Simulation summary

Pt (111) coating on GaN (10−10)
functional: r2SCAN+rVV10 with HSE06 band edges
electron barrier: 1.76 eV
lab value: Pt on GaN: Schottky barrier for electrons 1 eV (film, unintentionally doped n-type, approximate, capacitance-voltage)

W (110) coating on La2SiO5 (100)
functional: r2SCAN+rVV10
spacing: 2.26 Å

Ti on 6H-SiC(0001)
functional: r2SCAN with HSE06 band edges
remark: this method failed its lab check
electron barrier: 0.95 eV
hole barrier: 1.96 eV
lab value: Ti on SiC (6H): Schottky barrier for electrons 1.1 eV ((000-1) face, laterally homogeneous, extrapolated to n=1, I/V), Schottky barrier for holes 2.04 eV ((0001) face, p-type, not corrected for image-force lowering, internal photoemission yield)

Ag (100)/CdCN2 (01-12) stack
functional: r2SCAN+rVV10 with HSE06 band edges
remark: this method failed a lab check: a barrier's change between two metals on one substrate
electron barrier: 1.99 eV
hole barrier: 1.61 eV

WTeSe/GeSe bilayer
functional: r2SCAN+rVV10 with HSE06 band edges
remark: this method failed a lab check: barrier for holes
hole barrier from the lower sheet into the upper: 0.413 eV

a-HfO2/Hf3La interface
functional: DFT-r2SCAN
remark: a learned potential made the glass
work function of the parted electrode: 2.927 eV
unrelaxed work of separation: 3.268 J/m²

GaAs1−xSbx (x = 0.625)/InxAl1−xAs (x = 0.4375) heterojunction on a (110) InP substrate
functional: HSE06 with spin–orbit coupling
electron barrier from the first layer into the second: 0.020 eV
hole barrier from the first layer into the second: 0.833 eV
computed first layer's gap: 0.645 eV
computed second layer's gap: 1.497 eV

TiSi(010)/Si(110) interface with P substituted for Si, 1.59×10¹⁴ per cm²
functional: DFT-r2SCAN
remark: the contact is strongly strained; an idealized interface; this method failed its lab check
energy relative to the main interface site (in place of Si, in the interior of Si): 1.07 eV
energy relative to the main interface site (in place of Si, in the fifth atomic layer of Si): 0.99 eV
energy relative to the main interface site (in place of Si, in the third atomic layer of Si): 0.82 eV
energy relative to the main interface site (in place of Si, in the first atomic layer of Si): 0.24 eV
energy relative to the main interface site (in place of Si, in the second atomic layer of TiSi): 0.03 eV
energy relative to the main interface site (in place of Si, in the third atomic layer of TiSi): 0.00 eV

film of cubic ZnS (110) on BaAu2O4 (112)
functional: r2SCAN+rVV10
shortest distance across: 1.64 Å

film of Pt2Si (100) on SrS2 (100)
functional: r2SCAN+rVV10
shortest distance across: 2.34 Å
interface dipole: 0.83 eV

Pd2Si/GaN (10-10)
functional: DFT-r2SCAN
interface energy: 1.82 J/m²

film of IrO2 (100) on Sr3V2O8 (01-12)
functional: r2SCAN+rVV10
remark: this method failed a lab check: work of separation
work of separation: 1.78 J/m²